Relaxed structures from a DFT study of these cases:
- MoCl5 adsorbed on a full inhibitor layer of butanethiol (bound by BuSH + OH* → C4H9S* + H2O; 5.8 per nm²) on hydroxylated hexagonal La2O3(0001), with 10.0 OH per nm²
- the reaction [C4H9S]* + MoCl5 → Cl* + [C4H9S]MoCl4 at a full inhibitor layer of butanethiol (bound by BuSH + OH* → C4H9S* + H2O; 5.8 per nm²) on hydroxylated hexagonal La2O3(0001), with 10.0 OH per nm²
- the reaction MoCl5 → MoCl4* + Cl* at a full inhibitor layer of butanethiol (bound by BuSH + OH* → C4H9S* + H2O; 5.8 per nm²) on hydroxylated hexagonal La2O3(0001), with 10.0 OH per nm²
- the reaction O-H* + MoCl5 → O-MoCl4* + HCl at a full inhibitor layer of butanethiol (bound by BuSH + OH* → C4H9S* + H2O; 5.8 per nm²) on hydroxylated hexagonal La2O3(0001), with 10.0 OH per nm²
- MoCl5 adsorbed on a full inhibitor layer of butanethiol (bound by BuSH + OH* → C4H9S* + H2O; 5.8 per nm²), less one molecule per cell, on hydroxylated hexagonal La2O3(0001), with 10.0 OH per nm²
- the reaction [C4H9S]* + MoCl5 → Cl* + [C4H9S]MoCl4 at a full inhibitor layer of butanethiol (bound by BuSH + OH* → C4H9S* + H2O; 5.8 per nm²), less one molecule per cell, on hydroxylated hexagonal La2O3(0001), with 10.0 OH per nm²
- the reaction O-H* + MoCl5 → O-MoCl4* + HCl at a full inhibitor layer of butanethiol (bound by BuSH + OH* → C4H9S* + H2O; 5.8 per nm²), less one molecule per cell, on hydroxylated hexagonal La2O3(0001), with 10.0 OH per nm²
- the reaction MoCl5 → MoCl4* + Cl* at a full inhibitor layer of butanethiol (bound by BuSH + OH* → C4H9S* + H2O; 5.8 per nm²), less one molecule per cell, on hydroxylated hexagonal La2O3(0001), with 10.0 OH per nm²

They can include metastable forms and reference structures, such as a clean host or a free molecule. Learned potentials proposed many of the starting structures, and made any amorphous part.

A slab (C24H60La36O54S6), relaxed in r2SCAN+rVV10 with the first 45 atoms held:
180
Lattice="11.7859 0 0 -5.893 10.2069 0 0 0 32.5" pbc="T T F"
O 1.963 1.134 6
O 5.891 1.134 6
O 9.82 1.134 6
O -0.001 4.536 6
O 3.927 4.536 6
O 7.856 4.536 6
O -1.966 7.938 6
O 1.963 7.938 6
O 5.891 7.938 6
La -0.001 2.267 6.603
La 3.928 2.267 6.603
La 7.856 2.267 6.603
La -1.965 5.67 6.603
La 1.963 5.67 6.603
La 5.892 5.67 6.603
La -3.93 9.072 6.603
La -0.001 9.072 6.603
La 3.928 9.072 6.603
O 3.926 0 8.106
O 7.855 0 8.106
O 11.784 0 8.106
O 1.962 3.402 8.106
O 5.891 3.402 8.106
O 9.82 3.402 8.106
O -0.002 6.805 8.106
O 3.926 6.805 8.106
O 7.855 6.805 8.106
La 1.96 1.131 9.585
La 5.888 1.131 9.585
La 9.817 1.131 9.585
La -0.005 4.533 9.585
La 3.924 4.533 9.585
La 7.853 4.533 9.585
La -1.969 7.936 9.585
La 1.96 7.936 9.585
La 5.888 7.936 9.585
O -0.004 2.265 10.241
O 3.924 2.265 10.241
O 7.853 2.265 10.241
O -1.968 5.668 10.241
O 1.96 5.668 10.241
O 5.889 5.668 10.241
O -3.933 9.07 10.241
O -0.004 9.07 10.241
O 3.924 9.07 10.241
O 5.895 1.061 12.019
O 1.892 1.176 12.031
O 9.873 1.162 12.034
O 5.886 7.901 11.958
O 3.963 4.593 12.077
O 7.809 4.568 12.078
O -1.915 7.907 12.115
O 1.914 7.895 12.119
O 0.001 4.554 12.305
La 3.895 2.245 12.667
La 7.882 2.233 12.681
La -2.045 5.653 12.747
La 5.897 5.746 12.703
La -3.989 9.105 12.716
La 0.001 9.086 12.659
La 3.978 9.094 12.739
La -0.014 2.202 12.849
La 2.036 5.647 12.774
O 5.872 2.863 14.085
O 5.897 9.894 14.06
O 3.701 0.237 14.34
O 2.471 3.317 14.325
O 9.307 3.275 14.332
O -3.981 7.167 14.281
O 3.971 7.183 14.344
O 8.128 0.184 14.429
H 5.898 3.662 14.66
O 0.037 8.676 15.042
O -1.645 5.889 15.133
O 5.902 5.241 15.218
O 1.676 5.903 15.24
O -0.007 2.28 15.425
La 5.841 0.85 15.658
La 5.923 7.816 15.666
La 2.117 1.388 15.823
La 8.116 4.732 15.779
La 3.738 4.756 15.813
La -2.077 8.099 15.847
La 9.675 1.342 15.87
La 2.079 8.085 15.93
La -0.001 4.567 16.051
O 4.336 2.524 16.501
O 7.444 2.528 16.459
O -4.315 9.412 16.648
O 4.218 9.291 16.653
O -1.714 10.075 17.272
H 4.164 2.382 17.442
H 7.467 2.379 17.417
H -3.968 9.322 17.542
H 4.216 9.19 17.614
S -0.016 7.022 17.757
S 7.938 6.624 17.886
S -1.817 3.463 18.006
S 4.222 6.71 17.976
H -1.127 9.98 18.033
S 7.513 0.202 18.091
S 1.908 3.455 18.063
H 4.583 4.306 18.278
H 1.214 1.145 18.529
C 4.863 5.222 18.817
H 5.953 5.291 18.77
C 1.23 2.097 19.085
H 2.437 8.357 19.11
H 0.186 2.354 19.275
H 8.177 2.553 19.323
H 6.714 8.13 19.309
C 8.832 3.424 19.435
H 8.225 4.331 19.397
C -4.101 7.629 19.397
H -3.315 8.392 19.43
H 9.943 0.148 19.529
H -1.497 6.501 19.517
C -0.502 6.952 19.505
C 2.148 9.343 19.484
H -0.592 7.978 19.88
H 0.451 5.109 20.017
H 1.287 9.196 20.138
H 3 1.529 20.178
H 1.472 6.507 20.239
C 3.305 9.983 20.246
H 4.753 2.942 20.34
H 3.303 4.949 20.266
C 4.392 5.057 20.25
C 1.997 1.92 20.384
C 0.446 6.145 20.373
H 10.226 2.44 20.731
H 6.897 6.082 20.665
H -3.14 6.195 20.679
C 7.729 6.792 20.669
H 4.442 8.216 20.677
H 8.827 0.662 20.77
H 2.135 2.904 20.844
C 9.587 3.328 20.751
H 6.142 3.915 20.754
H -1.526 4.185 20.85
H 4.633 5.96 20.824
H 1.145 0.013 20.889
C 5.058 3.841 20.887
C 3.99 9.043 21.236
C 1.266 0.998 21.351
H 0.253 1.384 21.512
H 4.812 9.587 21.711
H 7.942 2.433 21.817
C 0.059 6.202 21.847
C -4.114 7.644 21.931
H 2.292 7.854 21.878
H 6.747 8.229 21.935
H -3.291 8.366 21.913
C 8.657 3.252 21.958
H 8.058 4.166 22.017
H -1.002 5.945 21.958
H 0.154 7.231 22.214
C 3.064 8.49 22.311
C 4.735 3.688 22.365
H 0.761 4.226 22.386
H 3.66 3.577 22.525
H 3.005 0.52 22.559
H 1.968 5.497 22.593
C 1.978 0.869 22.69
C 0.905 5.265 22.699
H 5.229 2.815 22.798
H 5.059 4.568 22.927
H 2.566 9.297 22.856
H 3.616 7.888 23.037
H 2.022 1.834 23.2
H 9.995 2.121 23.235
H -3.099 6.244 23.245
C 7.753 6.81 23.203
C 9.423 3.053 23.259
H 6.93 6.092 23.254
H 1.467 0.165 23.35
H -1.654 3.867 23.424
H 0.651 5.333 23.759
H 8.752 3.012 24.119
H -4.083 7.438 24.094

A slab (C24Cl5H60La36MoO54S6, net moment 1 μB), relaxed in r2SCAN+rVV10 with the first 45 atoms held:
186
Lattice="11.7859 0 0 -5.893 10.2069 0 0 0 35" pbc="T T F"
O 1.963 1.134 6
O 5.891 1.134 6
O 9.82 1.134 6
O -0.001 4.536 6
O 3.927 4.536 6
O 7.856 4.536 6
O -1.966 7.938 6
O 1.963 7.938 6
O 5.891 7.938 6
La -0.001 2.267 6.603
La 3.928 2.267 6.603
La 7.856 2.267 6.603
La -1.965 5.67 6.603
La 1.963 5.67 6.603
La 5.892 5.67 6.603
La -3.93 9.072 6.603
La -0.001 9.072 6.603
La 3.928 9.072 6.603
O 3.926 0 8.106
O 7.855 0 8.106
O 11.784 0 8.106
O 1.962 3.402 8.106
O 5.891 3.402 8.106
O 9.82 3.402 8.106
O -0.002 6.805 8.106
O 3.926 6.805 8.106
O 7.855 6.805 8.106
La 1.96 1.131 9.585
La 5.888 1.131 9.585
La 9.817 1.131 9.585
La -0.005 4.533 9.585
La 3.924 4.533 9.585
La 7.853 4.533 9.585
La -1.969 7.936 9.585
La 1.96 7.936 9.585
La 5.888 7.936 9.585
O -0.004 2.265 10.241
O 3.924 2.265 10.241
O 7.853 2.265 10.241
O -1.968 5.668 10.241
O 1.96 5.668 10.241
O 5.889 5.668 10.241
O -3.933 9.07 10.241
O -0.004 9.07 10.241
O 3.924 9.07 10.241
O 5.903 1.052 12
O 1.888 1.2 12.004
O 9.852 1.18 12.034
O 5.902 7.943 11.956
O 7.769 4.521 12.078
O 3.992 4.579 12.073
O -0.001 4.563 12.243
O -1.878 7.858 12.231
O 1.916 7.889 12.186
La 3.896 2.224 12.715
La 7.857 2.215 12.732
La 5.891 5.786 12.692
La -3.953 9.123 12.685
La 0.006 9.114 12.705
La 3.981 9.097 12.728
La -0.015 2.246 12.771
La -2.063 5.558 12.763
La 2.049 5.597 12.792
O 6.01 9.993 14.17
O 3.484 0.125 14.273
O 2.545 3.35 14.309
O 9.227 3.276 14.312
O 5.783 2.52 14.376
O -4.056 7.289 14.36
O 4.079 7.258 14.438
O 2.701 10.118 14.507
H 5.863 3.467 14.662
O 5.9 5.086 15.001
O -1.685 5.83 15.125
O 1.668 5.971 15.192
O 0.073 9.093 15.155
O 0.027 2.526 15.286
La -2.027 8.059 15.646
La 1.884 1.196 15.692
La 5.931 7.947 15.672
La 9.913 1.31 15.822
La 7.996 4.599 15.922
La 3.815 4.703 15.901
La 2.125 8.151 15.866
La 0.015 4.677 16.125
La 5.617 0.978 16.264
O 7.701 2.189 16.388
O 3.693 2.413 16.691
O -5.826 10.128 16.928
O -2.361 9.924 17.051
H 7.83 2.171 17.352
H 3.668 2.419 17.663
S -3.872 7 17.694
S 0.031 7.223 17.682
Cl 5.891 3.856 17.865
S 4.066 6.939 17.856
H 5.958 10.065 17.891
H -2.443 10.022 18.008
S -1.86 3.726 18.068
S 2.59 10.201 18.072
S 1.879 3.924 18.429
H 6.59 0.213 19.008
O 5.624 0.471 19.034
H 4.392 9.06 19.077
H 10.788 1.342 19.17
C -4.291 7.891 19.239
H 6.421 8.094 19.202
H -3.772 8.852 19.208
H 8.105 4.59 19.363
H 5.518 5.893 19.424
C -0.622 7.329 19.36
H -1.287 8.198 19.41
C 8.816 3.784 19.543
H 3.884 5.271 19.536
C 4.473 6.187 19.51
H -1.239 6.438 19.492
C 3.692 9.8 19.46
H 8.249 2.849 19.555
Cl 2.886 1.257 19.683
H 0.205 4.733 19.885
C 10.291 0.819 19.994
H 0.39 3.004 19.993
C 0.948 3.94 19.984
H 3.091 9.324 20.23
H 1.175 6.606 20.262
H 1.022 8.347 20.288
H 9.536 1.504 20.377
C 0.459 7.418 20.417
H -2.886 6.866 20.501
C -3.939 7.15 20.519
H 7.278 6.218 20.57
Mo 5.038 1.122 20.732
C 4.243 7 20.78
H 4.815 7.927 20.754
H 6.027 9.87 20.787
C -2.254 3.99 20.87
H -1.773 4.972 20.877
H 3.192 7.287 20.867
H -1.453 3.26 20.992
Cl 5.329 3.285 21.029
C 11.294 0.504 21.097
H 0.204 1.34 21.201
H 2.639 3.402 21.172
C 1.803 4.1 21.224
H 2.238 5.103 21.235
Cl 7.117 0.536 21.611
H -3.725 8.983 21.606
C -4.205 8.012 21.749
C -0.149 7.349 21.812
H 6.512 8.214 21.824
H 5.694 5.872 21.907
H -0.732 6.425 21.895
H -0.865 8.166 21.93
H 8.079 2.908 22.021
H 7.79 4.63 21.962
C 4.659 6.206 22.023
C 8.58 3.88 22.056
H 4.062 5.296 22.085
C 10.643 0.229 22.443
H 4.046 9.603 22.395
H 0.521 2.895 22.465
C 1.043 3.855 22.525
Cl 4.021 0.272 22.596
H 0.267 4.613 22.656
H 10.079 1.104 22.777
H 1.586 6.583 22.847
C 0.872 7.403 22.935
H 1.426 8.342 22.912
H -2.656 7.196 23.028
C -3.727 7.401 23.056
H 5.494 10.203 23.209
H 7.545 6.463 23.277
C 4.531 6.962 23.341
C 9.28 4.038 23.399
H 5.22 7.803 23.398
H -1.757 3.257 23.548
H -1.997 5.001 23.476
H 3.523 7.353 23.485
H 2.724 3.053 23.63
C 1.971 3.839 23.733
H 2.497 4.789 23.848
H 0.392 7.322 23.913
H -3.909 8.083 23.89
H 8.565 3.975 24.222
H 4.753 6.298 24.179
H 1.417 3.655 24.655

A slab (C24Cl5H60La36MoO54S6, net moment 1 μB), relaxed in r2SCAN+rVV10 with the first 45 atoms held:
186
Lattice="11.7859 0 0 -5.893 10.2069 0 0 0 35" pbc="T T F"
O 1.963 1.134 6
O 5.891 1.134 6
O 9.82 1.134 6
O -0.001 4.536 6
O 3.927 4.536 6
O 7.856 4.536 6
O -1.966 7.938 6
O 1.963 7.938 6
O 5.891 7.938 6
La -0.001 2.267 6.603
La 3.928 2.267 6.603
La 7.856 2.267 6.603
La -1.965 5.67 6.603
La 1.963 5.67 6.603
La 5.892 5.67 6.603
La -3.93 9.072 6.603
La -0.001 9.072 6.603
La 3.928 9.072 6.603
O 3.926 0 8.106
O 7.855 0 8.106
O 11.784 0 8.106
O 1.962 3.402 8.106
O 5.891 3.402 8.106
O 9.82 3.402 8.106
O -0.002 6.805 8.106
O 3.926 6.805 8.106
O 7.855 6.805 8.106
La 1.96 1.131 9.585
La 5.888 1.131 9.585
La 9.817 1.131 9.585
La -0.005 4.533 9.585
La 3.924 4.533 9.585
La 7.853 4.533 9.585
La -1.969 7.936 9.585
La 1.96 7.936 9.585
La 5.888 7.936 9.585
O -0.004 2.265 10.241
O 3.924 2.265 10.241
O 7.853 2.265 10.241
O -1.968 5.668 10.241
O 1.96 5.668 10.241
O 5.889 5.668 10.241
O -3.933 9.07 10.241
O -0.004 9.07 10.241
O 3.924 9.07 10.241
O 5.903 1.045 12.002
O 1.896 1.212 12.005
O 9.853 1.174 12.044
O 5.896 7.949 11.963
O 7.785 4.519 12.094
O 4.003 4.574 12.068
O -0.022 4.568 12.24
O -1.896 7.855 12.204
O 1.92 7.892 12.173
La 3.905 2.223 12.724
La 7.853 2.209 12.723
La 5.894 5.787 12.692
La -3.958 9.141 12.692
La -0.006 9.094 12.687
La 3.98 9.095 12.741
La -0.007 2.248 12.78
La -2.067 5.584 12.767
La 2.044 5.588 12.777
O 5.999 10.011 14.176
O 3.487 0.134 14.284
O 2.514 3.384 14.26
O -4.067 7.322 14.343
O 5.858 2.502 14.385
O 9.151 3.163 14.41
O 4.064 7.232 14.436
O 2.721 10.059 14.593
H 5.865 3.454 14.665
O 5.917 5.086 14.994
O -1.771 5.793 15.149
O 0.051 8.99 15.098
O 1.61 6.012 15.153
O -0.006 2.562 15.275
La 1.869 1.23 15.72
La 5.933 7.914 15.664
La -2.069 8.035 15.677
La 9.945 1.288 15.872
La 7.967 4.493 15.931
La 3.782 4.703 15.872
La 2.102 8.106 15.862
La 5.601 0.874 16.231
La 0 4.71 16.17
O 3.812 2.358 16.539
O 7.713 1.883 16.639
O -5.808 10.1 16.937
O -2.424 9.918 17.069
H 7.688 2.215 17.546
H 3.695 2.471 17.504
S -3.898 6.909 17.701
Cl 5.928 3.812 17.834
S 4.043 6.962 17.838
S 0.005 7.417 17.759
H -5.736 10.067 17.899
H -2.551 10.033 18.025
S -1.853 3.609 18.059
S 1.954 3.693 18.071
S 2.984 10.101 18.449
O 5.661 0.496 19.047
H 8.038 0.755 19.05
H 6.321 7.939 19.17
C -4.392 7.75 19.257
H -3.88 8.713 19.27
H 8.147 4.522 19.377
H 0.254 4.712 19.446
H 3.858 5.13 19.354
H 5.465 5.808 19.357
C 4.411 6.067 19.422
H -1.325 6.457 19.449
C -0.797 7.409 19.395
H -1.559 8.195 19.378
H 4.849 9.178 19.501
C 8.883 3.74 19.561
C 1.327 4.543 19.56
H 1.818 5.516 19.576
H -0.693 1.455 19.678
H 8.328 2.803 19.67
Cl 2.877 0.867 19.864
C 4.072 9.842 19.875
C 10.512 0.925 20.441
H 0.959 6.9 20.528
C 7.687 6.992 20.544
Mo 5.164 0.941 20.622
H 7.077 6.086 20.592
H -3.059 6.665 20.551
C 0.125 7.598 20.587
H 0.577 8.594 20.559
H 3.484 9.302 20.61
H 9.66 1.555 20.687
H 1.11 2.78 20.747
C 4.106 6.799 20.716
H 3.066 7.144 20.729
H 2.694 3.483 20.81
C 1.632 3.736 20.807
C -2.104 4.029 20.82
H -1.693 5.036 20.751
H 4.731 7.683 20.794
Cl 5.328 3.147 20.915
H -1.241 3.364 20.882
H 0.437 0.115 21.479
Cl 7.274 0.655 21.628
C 11.348 0.729 21.703
H -3.744 8.782 21.672
C -4.353 7.877 21.764
H 6.392 8.213 21.758
H 3.777 5.033 21.9
H 5.421 5.606 21.929
C 4.379 5.938 21.947
H -0.993 6.347 21.916
C -0.64 7.379 21.889
H -1.538 7.998 21.877
H -0.04 1.706 21.987
H 8.321 2.922 22.056
C 8.826 3.89 22.077
C 1.281 4.448 22.105
H 8.028 4.637 22.056
H 1.733 5.443 22.101
H 0.204 4.61 22.167
Cl 4.233 0.18 22.618
H 4.217 9.411 22.661
C 10.571 0.167 22.885
C -4.059 7.207 23.099
H 0.6 8.657 23.134
H 9.767 0.845 23.181
H -3.024 6.868 23.154
C 0.151 7.664 23.157
H 2.841 3.529 23.305
C 1.759 3.682 23.332
H 7.084 6.341 23.27
C 4.11 6.664 23.257
H 0.947 6.933 23.3
H 3.113 7.11 23.27
H 1.302 2.69 23.386
H -1.388 3.248 23.43
C -2.173 4.008 23.376
H 4.831 7.466 23.424
H -1.69 4.983 23.482
H 11.225 0.024 23.748
H -4.222 7.908 23.921
H -0.499 7.617 24.034
H 4.181 5.978 24.103
H 8.958 3.871 24.239
H 1.513 4.213 24.254

A slab (C24Cl4H59La36MoO54S6, net moment 1 μB), relaxed in r2SCAN+rVV10 with the first 45 atoms held:
184
Lattice="11.7859 0 0 -5.893 10.2069 0 0 0 35" pbc="T T F"
O 1.963 1.134 6
O 5.891 1.134 6
O 9.82 1.134 6
O -0.001 4.536 6
O 3.927 4.536 6
O 7.856 4.536 6
O -1.966 7.938 6
O 1.963 7.938 6
O 5.891 7.938 6
La -0.001 2.267 6.603
La 3.928 2.267 6.603
La 7.856 2.267 6.603
La -1.965 5.67 6.603
La 1.963 5.67 6.603
La 5.892 5.67 6.603
La -3.93 9.072 6.603
La -0.001 9.072 6.603
La 3.928 9.072 6.603
O 3.926 0 8.106
O 7.855 0 8.106
O 11.784 0 8.106
O 1.962 3.402 8.106
O 5.891 3.402 8.106
O 9.82 3.402 8.106
O -0.002 6.805 8.106
O 3.926 6.805 8.106
O 7.855 6.805 8.106
La 1.96 1.131 9.585
La 5.888 1.131 9.585
La 9.817 1.131 9.585
La -0.005 4.533 9.585
La 3.924 4.533 9.585
La 7.853 4.533 9.585
La -1.969 7.936 9.585
La 1.96 7.936 9.585
La 5.888 7.936 9.585
O -0.004 2.265 10.241
O 3.924 2.265 10.241
O 7.853 2.265 10.241
O -1.968 5.668 10.241
O 1.96 5.668 10.241
O 5.889 5.668 10.241
O -3.933 9.07 10.241
O -0.004 9.07 10.241
O 3.924 9.07 10.241
O 5.87 7.955 11.949
O 5.911 1.042 11.955
O 1.921 1.195 11.992
O 9.847 1.198 12.056
O 7.773 4.535 12.078
O 3.998 4.553 12.116
O -0.001 4.552 12.231
O -1.9 7.859 12.233
O 1.915 7.897 12.208
La 3.934 2.176 12.733
La 7.842 2.227 12.738
La -2.052 5.563 12.737
La 2.038 5.6 12.73
La 5.893 5.806 12.734
La -3.982 9.128 12.699
La -0.011 9.117 12.708
La 3.98 9.129 12.736
La 0.023 2.216 12.794
O 5.954 10.011 14.133
O 3.387 0.062 14.3
O 2.568 3.241 14.35
O 5.898 2.157 14.415
O 9.12 3.32 14.404
O 4.158 7.237 14.444
O -4.19 7.266 14.399
O 2.684 10.177 14.587
H 5.926 3.08 14.764
O 5.898 4.792 14.958
O -1.729 5.907 15.089
O 1.701 5.925 15.097
O 0.07 8.96 15.125
O -0.005 2.591 15.224
La -2.082 8.135 15.643
La 5.897 8.151 15.717
La 2.002 1.376 15.83
La 3.783 4.694 15.784
La 2.155 8.101 15.809
La 9.871 1.462 15.869
La 8.005 4.761 15.886
La 0 4.76 16.103
La 5.865 0.789 16.429
O 4.21 2.498 16.694
O 7.479 2.529 16.729
O 0.113 0.119 16.921
O -2.285 10.026 17.075
H 7.809 2.437 17.634
H 3.904 2.569 17.616
S 4.144 6.791 17.735
S -3.922 7.13 17.72
S -0.01 7.436 17.74
H -0.044 0.077 17.872
S 2.736 10.122 17.907
S 1.793 3.566 18.037
S -1.864 3.767 18.037
H -2.366 9.979 18.039
H -4.202 9.226 18.85
C -4.459 8.199 19.113
O 5.92 0.279 19.24
H 6.239 8.116 19.158
H 3.513 5.101 19.282
H 8.384 5.023 19.364
H 0.28 5.71 19.371
C 3.661 6.171 19.396
H -1.34 6.406 19.423
C -0.277 6.649 19.38
H 8.074 3.295 19.528
C 8.859 4.051 19.518
C 0.988 3.184 19.646
Cl 5.385 3.384 19.595
H 0.001 3.628 19.602
H 2.681 6.598 19.616
H 3.152 8.481 19.558
C 2.937 9.542 19.619
H 0.848 2.103 19.678
Cl 3.086 0.995 19.795
H 1.967 9.666 20.09
H 5.001 10.043 20.071
H 5.628 6.019 20.24
H 9.738 1.125 20.381
C -3.83 7.808 20.436
H -2.741 7.917 20.369
C 9.884 0.044 20.451
Mo 5.324 1.248 20.474
C 4.661 6.467 20.494
H 1.202 7.733 20.5
H 7.75 6.751 20.613
C 0.14 7.487 20.578
H 4.825 7.543 20.57
H -0.397 8.438 20.567
H 2.819 3.417 20.739
H -1.255 4.575 20.782
C 1.764 3.665 20.853
C -2.19 4.019 20.85
H 1.712 4.756 20.908
H 9.862 2.988 21.096
H -4.127 9.684 21.44
H 6.338 8.55 21.635
C -4.359 8.63 21.608
Cl 7.224 1.772 21.705
H 4.002 4.845 21.724
C 4.166 5.918 21.828
H 7.716 4.315 21.869
H -3.018 5.712 21.86
H 0.25 5.754 21.859
C -0.116 6.784 21.91
C 3.872 9.798 21.91
C 8.758 4.629 21.974
H 3.184 6.353 22.048
H 4.127 8.737 21.985
H 1.358 1.958 22.071
C 1.239 3.044 22.142
H -1.194 6.712 22.078
H 0.164 3.228 22.231
H 2.824 9.872 22.209
Cl 4.545 0.347 22.467
H -0.109 0.344 22.62
H 6.086 5.705 22.796
C 10.618 0.397 22.876
H 10.329 1.449 22.862
H -2.695 8.243 22.944
C 5.112 6.156 22.993
H 1.628 7.516 22.974
C -3.785 8.196 22.95
C 0.542 7.486 23.091
H -4.077 7.176 23.202
H 5.269 7.219 23.184
H 0.195 8.516 23.185
H 3.02 3.32 23.35
C 1.953 3.554 23.386
C 9.266 4.273 23.362
H -1.467 4.546 23.48
H 1.851 4.638 23.487
H 9.172 3.203 23.554
H -4.135 8.85 23.752
H 10.501 0.034 23.899
H 4.719 5.709 23.909
H 0.323 6.97 24.028
H 8.7 4.798 24.135
H 1.546 3.094 24.289

A slab (C24Cl5H60La36MoO54S6, net moment 1 μB), relaxed in r2SCAN+rVV10 with the first 45 atoms held:
186
Lattice="11.7859 0 0 -5.893 10.2069 0 0 0 35" pbc="T T F"
O 1.963 1.134 6
O 5.891 1.134 6
O 9.82 1.134 6
O -0.001 4.536 6
O 3.927 4.536 6
O 7.856 4.536 6
O -1.966 7.938 6
O 1.963 7.938 6
O 5.891 7.938 6
La -0.001 2.267 6.603
La 3.928 2.267 6.603
La 7.856 2.267 6.603
La -1.965 5.67 6.603
La 1.963 5.67 6.603
La 5.892 5.67 6.603
La -3.93 9.072 6.603
La -0.001 9.072 6.603
La 3.928 9.072 6.603
O 3.926 0 8.106
O 7.855 0 8.106
O 11.784 0 8.106
O 1.962 3.402 8.106
O 5.891 3.402 8.106
O 9.82 3.402 8.106
O -0.002 6.805 8.106
O 3.926 6.805 8.106
O 7.855 6.805 8.106
La 1.96 1.131 9.585
La 5.888 1.131 9.585
La 9.817 1.131 9.585
La -0.005 4.533 9.585
La 3.924 4.533 9.585
La 7.853 4.533 9.585
La -1.969 7.936 9.585
La 1.96 7.936 9.585
La 5.888 7.936 9.585
O -0.004 2.265 10.241
O 3.924 2.265 10.241
O 7.853 2.265 10.241
O -1.968 5.668 10.241
O 1.96 5.668 10.241
O 5.889 5.668 10.241
O -3.933 9.07 10.241
O -0.004 9.07 10.241
O 3.924 9.07 10.241
O 5.885 7.926 11.948
O 5.895 1.053 11.98
O 1.91 1.204 12.011
O 9.867 1.206 12.018
O 3.996 4.543 12.115
O 7.779 4.542 12.107
O -1.903 7.886 12.199
O 1.901 7.881 12.172
O -0.007 4.553 12.281
La 3.918 2.195 12.746
La 7.86 2.202 12.739
La -2.056 5.605 12.737
La 2.047 5.605 12.748
La 5.887 5.784 12.727
La -3.985 9.136 12.692
La 0.007 9.114 12.683
La 3.966 9.132 12.699
La -0.001 2.206 12.828
O 5.897 9.964 14.085
O -4.113 7.262 14.348
O 3.358 0.091 14.385
O 8.441 0.065 14.403
O 5.898 2.368 14.369
O 2.59 3.251 14.417
O 9.155 3.276 14.436
O 4.068 7.249 14.352
H 5.893 3.259 14.781
O 5.889 5.02 15.112
O -1.736 5.91 15.105
O 1.679 5.885 15.118
O 0.035 8.922 15.09
O -0.029 2.49 15.299
La 5.881 8.05 15.605
La -2.097 8.158 15.679
La 2.102 8.105 15.762
La 2.004 1.394 15.894
La 9.748 1.366 15.905
La 3.746 4.747 15.883
La 8.042 4.744 15.875
La -0.036 4.691 16.082
La 5.905 0.838 16.327
O 4.274 2.537 16.681
O 7.521 2.555 16.703
O 11.773 0.003 16.893
O -2.229 10.075 17.208
O 2.238 10.063 17.207
H 4.142 2.548 17.641
S -0.027 7.319 17.644
H 7.669 2.502 17.66
S -4 7.098 17.699
S 4.021 7.098 17.806
H 5.829 10.071 17.846
S 1.869 3.694 18.007
S -1.773 3.446 18.141
H -2.109 9.895 18.152
H 2.263 9.909 18.167
H 5.728 5.632 18.669
H -4.01 9.194 18.848
H 4.098 4.927 18.861
H -0.344 5.391 19.031
C 4.696 5.84 18.968
C -4.438 8.216 19.086
H 6.257 8.308 19.082
H 0.594 2.05 19.174
C -0.198 6.454 19.24
H 2.344 1.695 19.312
Cl 5.896 1.992 19.339
H -2.844 5.241 19.309
C 1.583 2.485 19.356
C 9.054 4.181 19.539
H 8.055 3.732 19.561
H -1.121 6.825 19.687
H 1.769 5.95 19.89
H 1.387 7.644 20.074
C 0.972 6.641 20.183
Cl -0.983 9.332 20.243
C 4.659 6.279 20.423
H -2.868 7.535 20.355
C -3.937 7.74 20.432
H 5.246 7.194 20.549
S 2.19 9.952 20.524
H 9.976 1.145 20.6
H 1.047 4.098 20.639
H 4.488 9.638 20.621
C 1.613 3.17 20.711
H 3.637 6.53 20.707
H 7.37 6.796 20.702
H -0.975 4.159 20.768
C -2.047 4 20.886
H 6.174 4.837 20.914
H 2.642 3.444 20.954
C 9.755 0.195 21.098
H -3.74 9.743 21.139
H 9.613 2.973 21.228
H 4.565 4.299 21.273
C 5.215 5.177 21.321
Mo 6.176 0.599 21.518
C -4.156 8.799 21.505
H -0.046 2.151 21.555
C 0.556 6.42 21.633
H 6.554 8.964 21.649
H -0.018 5.497 21.717
H -2.323 5.976 21.678
H 1.475 1.309 21.778
C 1.01 2.296 21.798
H 8.082 4.93 21.889
C -2.612 4.955 21.936
H -0.13 7.222 21.924
Cl 4.179 1.647 22.191
Cl 7.276 2.431 22.33
H 2.351 5.484 22.391
H 2.356 7.244 22.48
C 10.036 0.257 22.589
C 1.73 6.361 22.59
H 11.076 0.582 22.692
H -2.418 8.334 22.703
H 4.457 8.345 22.739
C 5.394 5.607 22.769
H 6.074 6.46 22.845
C -3.495 8.463 22.834
H 9.422 1.03 23.057
C 1.138 2.885 23.196
H 4.445 5.905 23.218
H 0.683 3.873 23.25
H -3.893 7.542 23.265
C 3.976 9.142 23.317
C -2.167 4.657 23.361
H 5.806 4.792 23.367
H 2.914 8.895 23.369
Cl 0.306 9.549 23.4
H 2.186 2.985 23.483
H -1.106 4.866 23.502
H 9.451 3.61 23.623
H 1.403 6.31 23.631
H -3.641 9.269 23.557
H 0.646 2.252 23.938
H -2.718 5.272 24.076
C 4.561 9.181 24.721
H 5.634 9.392 24.691
H 4.422 8.23 25.236
H 4.086 9.96 25.321
